## amorphous HfO$_2$ with a surface F density of 6.7 nm⁻², tricarbonyl(trimethylenemethane)ruthenium adsorbed on a full inhibitor layer of aniline (bound by aniline → aniline*; 3.3 per nm²), less one molecule per cell,, 1.19 nm² supercell
transition-state theory on HSE06-D3(BJ)//r2SCAN+rVV10 results
remark: not checked against measurements; one patch of a glass that a learned potential made; the slab has a lower form; with estimated vibrations
Arrhenius activation energy of molecular desorption (250 °C): 0.67 eV
log10 of the rate constant of molecular desorption in s⁻¹ (150 °C): 9.5
log10 of the rate constant of molecular desorption in s⁻¹ (250 °C): 11.1
log10 of the rate constant of molecular desorption in s⁻¹ (350 °C): 12.1

## bare Rh(111), reaction [C4H9S]* + HfCl4 → Cl* + [C4H9S]HfCl3 at a full inhibitor layer of butanethiol (bound by BuSH → C4H9S* + ½ H2; 7.0 per nm²), 0.99 nm² cell, gas at 10 Pa
transition-state theory on optB88-vdW//r2SCAN+rVV10 results
remark: not checked against measurements; an inhibitor lifts off the surface, over an unknown barrier; from a constrained structure, not a true saddle; its electronic state is in doubt; r2SCAN+rVV10's magnetism here may be an artefact; with estimated vibrations
Arrhenius activation energy of the reaction from the adsorbed state (250 °C): 3.54 eV
log10 of the rate constant of the reaction from the adsorbed state in s⁻¹ (250 °C): -21.9
log10 of the reaction probability per collision (250 °C): -35.8

## bare C54-TiSi2(001), reaction Ru(EtCp)(dmpd) → C14H19Ru* + H* (by C-H scission; Ru(EtCp)(dmpd) = (2,4-dimethylpentadienyl)(ethylcyclopentadienyl)ruthenium), 1.57 nm² cell, gas at 10 Pa
transition-state theory on rev-vdW-DF2//r2SCAN+rVV10 results
remark: this method missed its lab check on sticking probabilities; a higher saddle may lie on the way; other bonds change too; the slab has a lower form; with estimated vibrations
log10 of the reverse rate constant in s⁻¹ (250 °C): -1.7

## bare Ru(0001), reaction Ru(tmm)(CO)3 → C7H5O3Ru* + H* (by C-H scission; Ru(tmm)(CO)3 = tricarbonyl(trimethylenemethane)ruthenium) at a full inhibitor layer of (tert-butyl)(dimethylamino)dimethylsilane (bound by SiMe2(tBu)(NMe2) → SiC8H20N* + ½ H2; 1.9 per nm²), 1.57 nm² cell
rev-vdW-DF2//r2SCAN+rVV10 results
remark: not checked against measurements; an unconfirmed saddle; the inhibitors move aside, over an unknown barrier
transition-state energy (relative to the separated reactants): 1.14 eV
activation barrier (from the adsorbed state): 1.67 eV
shift of the transition-state energy by the inhibitor (inhibited less uninhibited surface, each at its best site): 4.17 eV

## clean W(110), reaction MoCl5 → MoCl4* + Cl* at a full inhibitor layer of 1,2-ethanedithiol (bound by ethanedithiol → C2H5S2* + ½ H2; 3.4 per nm²), less one molecule per cell,, 1.48 nm² supercell
r2SCAN+rVV10 results
remark: not checked against measurements; other bonds change too; the inhibitors move aside, over an unknown barrier
reaction energy (from the separated reactants to the adsorbed products): -5.95 eV

## bare TiN(100) surface, TiBr4 adsorbed on a full inhibitor layer of butanethiol (bound by BuSH → C4H9S* + ½ H2; 5.6 per nm²), 1.78 nm² supercell
r2SCAN+rVV10 results
remark: not checked against measurements; the reference layer relaxed to a lower form
molecular adsorption energy (negative if bound): -0.41 eV

## amorphous Si3N4 with 4.3 NH2 and 4.3 NH per nm², H2O adsorbed on a full inhibitor layer of 2,2,6,6-tetramethyl-3,5-heptanedione (enol) (bound by Hthd + NH2* → C11H19O2* + NH3; 1.7 per nm²), 1.16 nm² cell, gas at 10 Pa
transition-state theory on HSE06-D3(BJ)//r2SCAN+rVV10 results
remark: r2SCAN+rVV10 missed its lab check on layers' densities and losses; one patch of a glass that a learned potential made; the slab has a lower form
log10 of the equilibrium fractional coverage by the intact molecule, ignoring reactions (250 °C): -9.7

## ZnO(0001) (wurtzite, hydroxylated, bridging OH 5.6/nm²), reaction Hf(NMe2)4 → Hf(NMe2)3* + NMe2* (Hf(NMe2)4 = tetrakis(dimethylamido)hafnium) at a full inhibitor layer of butanethiol (bound by BuSH + OH* → C4H9S* + H2O; 5.5 per nm²), 1.44 nm² supercell
rev-vdW-DF2//r2SCAN+rVV10 results
remark: not checked against measurements; from a constrained structure, not a true saddle; the polar slab has an unscreened field
transition-state energy (relative to the separated reactants): 10.11 eV
activation barrier (from the adsorbed state): 10.60 eV
shift of the transition-state energy by the inhibitor (inhibited less uninhibited surface, each at its best site): 12.62 eV

## product state of O-H* + MoO$_2$(acac)2 → O-MoO$_2$(acac)* + Hacac on a-Ta$_2$O$_5$ at 4.7 OH nm⁻², H2 adsorbed, supercell area 1.27 nm², p$_{gas}$ = 10 Pa
transition-state theory on rev-vdW-DF2//r2SCAN+rVV10 results
remark: not checked against measurements; one patch of a glass that a learned potential made; the precursor's own reaction is doubtful; the reference surface relaxed to a lower form; the slab has a lower form
log10 of the equilibrium fractional coverage by the intact molecule, ignoring reactions (250 °C): -7.9

## wurtzite-type CoO(0001) surface with a bridging OH coverage of 5.7 nm⁻² (model of the native oxide of Co), reaction O-H* + Hf(NMe2)4 → O-Hf(NMe2)3* + HNMe2 (Hf(NMe2)4 = tetrakis(dimethylamido)hafnium) at a full inhibitor layer of bis(dimethylamino)dimethylsilane (bound by SiMe2(NMe2)2 + H* → SiC4H12N* + C2H7N; 2.8 per nm²), supercell area 1.40 nm², p$_{gas}$ = 10 Pa
transition-state theory on r2SCAN+rVV10 results
remark: not checked against measurements; from a constrained structure, not a true saddle; with estimated vibrations
log10 of the rate constant of the reaction from the adsorbed state in s⁻¹ (250 °C): -42.9

## bare Co(0001), reaction RuCpEt(CO)2 → C9H9O2Ru* + H* (by C-H scission; RuCpEt(CO)2 = dicarbonyl(cyclopentadienyl)(ethyl)ruthenium), 0.84 nm² cell
r2SCAN+rVV10 results
remark: this method missed its lab check on barriers
activation barrier (from the adsorbed state): 0.35 eV
transition-state energy (relative to the separated reactants): -1.94 eV

## a-SiO$_2$ with an OH site density of 4.1 sites/nm², reaction O-H* + NiCp2 → O-Ni(C5H5)* + CpH (NiCp2 = bis(cyclopentadienyl)nickel), supercell area 1.45 nm², p$_{gas}$ = 10 Pa
transition-state theory on optB88-vdW//r2SCAN+rVV10 results
remark: r2SCAN+rVV10 missed its lab check on sticking probabilities; one patch of a glass that a learned potential made; the reference surface relaxed to a lower form; the slab has a lower form
log10 of the reaction probability per collision (250 °C): -3.7

## hexagonal-phase La$_2$O$_3$(0001) hydroxylated to 10.0 OH groups/nm², reaction MoO2Cl2 → MoO2Cl* + Cl* at a full inhibitor layer of aniline (bound by aniline + OH* → C6H6N* + H2O; 3.3 per nm²), supercell area 1.20 nm², p$_{gas}$ = 10 Pa
transition-state theory on HSE06-D3(BJ)//r2SCAN+rVV10 results
remark: not checked against measurements; from a constrained structure, not a true saddle; other bonds change too; the constraint may raise the top; the product can fall back, so it assumes a further step that takes 1 s; the slab has a lower form; the surface has many forms, and lower ones may exist; with estimated vibrations
log10 of the net rate per site in s⁻¹, ignoring competing reactions (250 °C): -0.3
log10 of the net rate per site in s⁻¹, ignoring competing reactions (400 °C): -3.3
log10 of the net rate per site in s⁻¹, ignoring competing reactions (550 °C): -5.3

## clean Cu(111), reaction [C4H10Si]H* + Ru(EtCp)2 → [C4H10Si]Ru(EtCp)* + EtCpH (Ru(EtCp)2 = bis(ethylcyclopentadienyl)ruthenium) at a full inhibitor layer of butylsilane (bound by SiH3(nBu) → SiC4H11* + ½ H2; 6.1 per nm²), supercell area 1.48 nm², p$_{gas}$ = 10 Pa
transition-state theory on rev-vdW-DF2//r2SCAN+rVV10 results
remark: not checked against measurements; from a constrained structure, not a true saddle; with estimated vibrations
log10 of the rate constant of the reaction from the adsorbed state in s⁻¹ (250 °C): -83.7

## a-Al$_2$O$_3$ with an OH site density of 7.2 sites/nm², reaction C4H7O2* + H2 → nPrCOOH + H* at a full inhibitor layer of butanoic acid (bound by nPrCOOH + OH* → C4H7O2* + H2O; 4.5 per nm²), supercell area 1.11 nm², p$_{gas}$ = 10 Pa
transition-state theory on rev-vdW-DF2//r2SCAN+rVV10 results
remark: r2SCAN+rVV10 missed its lab check on layers' densities and losses; a higher saddle may lie on the way; one patch of a glass that a learned potential made; the reference surface relaxed to a lower form; the slab has a lower form
Arrhenius activation energy of the reaction from the adsorbed state (250 °C): 1.91 eV
log10 of the rate constant of the reaction from the adsorbed state in s⁻¹ (250 °C): -6.9
log10 of the reverse rate constant in s⁻¹ (250 °C): 7.3
log10 of the reaction probability per collision (250 °C): -20.7

## clean Mo(110), reaction C4H11OSi* → CH3* + C3H8OSi* at a full inhibitor layer of methoxytrimethylsilane (bound by SiMe3(OMe) → SiC4H11O* + ½ H2; 2.6 per nm²), 1.54 nm² supercell
r2SCAN+rVV10 results
remark: this method missed its lab check on layers' densities and losses; a higher saddle may lie on the way; other bonds change too
activation barrier: 0.74 eV

## amorphous TiO$_2$ surface with an OH density of 4.1 nm⁻² and chemisorbed O-Ru(EtCp)* formed when Ru(EtCp)(NC4H4) reacts at O-H* and releases pyrrole, H2 adsorbed, 1.46 nm² supercell
r2SCAN+rVV10 results
remark: one patch of a glass that a learned potential made
shortest distance from the molecule's H to the surface's Ru: 1.71 Å
elongation of the molecule's most stretched H-H bond on adsorption: 19 %
net Bader charge of the adsorbed molecule: -0.05 e

## bare cubic TaN(100), distorted, reaction C4H10O3P* + H2O → BuPO3H2 + OH* at a full inhibitor layer of butylphosphonic acid (bound by BuPO3H2 → PC4H10O3* + ½ H2; 5.2 per nm²), 1.54 nm² cell, gas at 10 Pa
transition-state theory on r2SCAN+rVV10 results
remark: this method missed its lab check on layers' densities and losses; a structure isn't fully relaxed; other bonds change too; the ideal slab's distortion is peculiar to this cell; the reference surface relaxed to a lower form
Arrhenius activation energy of desorption of the gaseous product (250 °C): 2.61 eV
log10 of the prefactor of desorption of the gaseous product in s⁻¹ (250 °C): 22.2
log10 of the rate constant of desorption of the gaseous product in s⁻¹ (250 °C): -2.9

## amorphous WO3 with 4.1 OH per nm² (a model of tungsten's native oxide), carrying the product of O-H* + RuCpEt(CO)2 → O-Ru(C5H5)(CO)2* + C2H6, H2 adsorbed, supercell area 1.46 nm², p$_{gas}$ = 10 Pa
transition-state theory on optB88-vdW//r2SCAN+rVV10 results
remark: not checked against measurements; one patch of a glass that a learned potential made; the precursor's own reaction is doubtful
log10 of the equilibrium fractional coverage by the intact molecule, ignoring reactions (250 °C): -8.0

## native oxide of molybdenum, modeled as amorphous MoO$_3$ with 4.1 OH per nm², reaction [C5H4N]H* + HfCl4 → [C5H4N]HfCl3* + HCl at a full inhibitor layer of pyridine (bound by pyridine → C5H4N* + H*; 2.0 per nm²), 1.46 nm² supercell
rev-vdW-DF2//r2SCAN+rVV10 results
remark: not checked against measurements; from a constrained structure, not a true saddle; one patch of a glass that a learned potential made
transition-state energy (relative to the separated reactants): 0.13 eV

## clean Pt(111), reaction Ru(acac)3 → Ru(acac)2* + acac* (Ru(acac)3 = tris(acetylacetonato)ruthenium), supercell area 1.67 nm², p$_{gas}$ = 10 Pa
transition-state theory on r2SCAN+rVV10 results
remark: this method missed its lab check on sticking probabilities; a higher saddle may lie on the way; its electronic state is in doubt; the adsorbed molecule has a nearly broken bond; the saddle may be that of another motion
Arrhenius activation energy of the reaction from the adsorbed state (250 °C): 0.87 eV
log10 of the prefactor of the reaction from the adsorbed state in s⁻¹ (250 °C): 12.2
log10 of the rate constant of the reaction from the adsorbed state in s⁻¹ (250 °C): 3.8
log10 of the forward rate per site in s⁻¹, ignoring the reverse reaction (250 °C): 3.6